Calculated properties

α-cristobalite SiO₂(101) slab bearing 4.9 single silanols (≡Si-OH) per square nanometer of surface, band of the O-H stretch of weakly hydrogen-bonded OH bonded to Si (the lower in wavenumber of 2 such; one mode per cell) at the reacting site before the step O-HfCl3* + O → O-HfOCl2* + Cl (earlier: HfCl4 binds at O-H and loses Cl as HCl), cell area 1.6 nm²; rev-vdW-DF2 (remark: not checked against measurements); integrated IR absorption intensity per cell, polarised along the surface normal 13 km/mol